First-principles data

Ag adatom on free-standing 1H-TaS2 monolayer with a Ta monovacancy, transition state for permeation through the layer / rev-vdW-DF2 / energy required to deform the sheet 0.63 eV
indium gallium zinc oxide (space group P2/m, #10), Zn_In, ordered cation arrangement, at the In site with 6 O nearest neighbours, mean distance 2.19 Å, net magnetization 1 μB in charge state 0 and 0 μB in charge state -1, metastable structure in charge state -1 / HSE06 + one-dimensional multiphonon theory (remark: from an extrapolated curve; near or past the s-wave limit, so it only shows fast capture; such values missed their lab check badly, and real capture can be far faster) / direct multiphonon hole capture cross-section at 300 K, charge state -1 1.4e-13 cm² / direct multiphonon hole capture cross-section at 150 K, charge state -1 3.1e-13 cm² / direct multiphonon hole capture cross-section at 450 K, charge state -1 8.2e-14 cm² / direct multiphonon rate coefficient for hole capture at T = 300 K into the defect with initial charge q = -1 1.1e-06 cm³/s / Ea of the hole-capture cross-section σp(T) around 300 K (initial charge state q = -1) -0.03 eV